{"compound": "asymmetric Σ3 [1-10] tilt grain boundary with (771)/(113) boundary planes in fcc Rh", "method": "PBEsol + Landauer transport", "remark": "the same calculation in r2SCAN missed its lab check", "specific resistance [fΩ m²]": 0.246, "average reflection probability R for electrons incident from the (771) grain [%]": 35.6, "average reflection probability R for electrons incident from the (113) grain [%]": 37.0, "Landauer conductance divided by cross-sectional area [×10¹⁵ S/m²]": 1.478}
{"compound": "Σ51 (551)[1-10] symmetric tilt grain boundary in fcc Cu", "method": "PBEsol + Landauer transport", "remark": "the same calculation in r2SCAN missed its lab check", "specific resistance [fΩ m²]": 0.122, "mean electron reflectivity [%]": 12.5, "Landauer conductance divided by cross-sectional area [×10¹⁵ S/m²]": 1.022}
{"compound": "Σ85 (920)[001] symmetric tilt grain boundary in fcc Al", "method": "LAK + Landauer transport", "remark": "the same calculation in r2SCAN missed its lab check", "specific resistance [fΩ m²]": 0.321, "mean electron reflectivity [%]": 31.4, "Landauer conductance divided by cross-sectional area [×10¹⁵ S/m²]": 0.9765}
{"compound": "bcc Mo(110) / 6 atomic planes of Ta-terminated anti-CdI2-type Ta2N(0001) / bcc Mo(110) junction", "system": "listed bottom to top, 9:8:9 surface-cell match, strain ≤ 2.5%, close-packed rows parallel", "method": "LAK + Landauer transport", "remark": "the same calculation in r2SCAN missed its lab check on sharp joins of pure metals; an idealized interface", "specific resistance [fΩ m²]": 2.17, "mean electron reflectivity [%]": 70.5, "Landauer conductance divided by cross-sectional area [×10¹⁵ S/m²]": 0.3249}
{"compound": "hcp Ru(0001)/3.5 S atoms per nm²/hcp Ru(0001) junction", "system": "from bottom to top, no twist between close-packed directions", "method": "PBEsol + Landauer transport", "remark": "the same calculation in r2SCAN missed its lab check on sharp joins of pure metals; an idealized interface", "specific resistance [fΩ m²]": 0.385, "mean electron reflectivity [%]": 39.4, "Landauer conductance divided by cross-sectional area [×10¹⁵ S/m²]": 1.024}
{"compound": "Σ3 [1-10] (110)/(114) asymmetrical tilt grain boundary in bcc tungsten", "method": "PBEsol + Landauer transport", "remark": "the same calculation in r2SCAN missed its lab check", "specific resistance [fΩ m²]": 1.49, "average reflection probability R for electrons incident from the (110) grain [%]": 56.1, "average reflection probability R for electrons incident from the (114) grain [%]": 59.5, "Landauer conductance divided by cross-sectional area [×10¹⁵ S/m²]": 0.3873}
{"compound": "Ir/O/Ir sandwich with fcc (111) leads and an O coverage of 27.8 atoms/nm²", "system": "from the lower lead upward, close-packed rows aligned, the leads mutually twinned", "method": "PBEsol + Landauer transport", "remark": "the same calculation in r2SCAN missed its lab check on sharp joins of pure metals; an idealized interface", "specific resistance [fΩ m²]": 0.942, "mean electron reflectivity [%]": 64.1, "Landauer conductance divided by cross-sectional area [×10¹⁵ S/m²]": 0.6803}
{"compound": "Σ9 (221)[1-10] symmetric tilt grain boundary in CsCl-type NiAl", "method": "LAK + Landauer transport", "remark": "the same calculation in r2SCAN missed its lab check on pure metals' clean boundaries; a lower structure may exist", "specific resistance [fΩ m²]": 1.18, "mean electron reflectivity [%]": 55.5, "Landauer conductance divided by cross-sectional area [×10¹⁵ S/m²]": 0.4710}